Calculated properties

## orthorhombic Pt-Cu-Al compound PtCuAl3 (space group Imm2, No. 44)
PET-OMat-S (machine-learned potential) results
lowest Γ-point phonon frequency excluding acoustic modes (imaginary reported as negative): 86.29 cm-1

## C6H4F4Br2P2 (space group P-1)
rVV10 results
lowest Γ-point phonon frequency excluding acoustic modes (imaginary reported as negative): 27.99 cm-1

## oxammite (C2H10N2O5)
rVV10 results
lowest Γ-point phonon frequency excluding acoustic modes (imaginary reported as negative): 70.89 cm-1

## tetragonal hafnium cobalt phosphide HfCo2P2 (space group I4/mmm, No. 139)
PBEsol results
lowest Γ-point phonon frequency excluding acoustic modes (imaginary reported as negative): 125.2 cm-1

## rhombohedral Tl3AsS3 (space group R3m, No. 160), -0.8% biaxial strain in the (0001) plane
PBEsol results
lowest Γ-point phonon frequency excluding acoustic modes (imaginary reported as negative): 25.62 cm-1

## tetragonal Sr-Mn-Al-In compound SrMnAlIn2 (space group P4/mmm, No. 123)
PBEsol results
remark: not the ground state; doubtful
lowest Γ-point phonon frequency excluding acoustic modes (imaginary reported as negative): 58.89 cm-1

## CoPd3Fe3 (space group R3m)
EAM (force field) results
lowest Γ-point phonon frequency excluding acoustic modes (imaginary reported as negative): 43.98 cm-1

## tetragonal Ti-Cu compound Ti3Cu5 (space group P4/mmm, No. 123)
EAM (force field) results
remark: doubtful: it relaxed to a cell whose proportions differ from the given one's by over 8%
lowest Γ-point phonon frequency excluding acoustic modes (imaginary reported as negative): 91.81 cm-1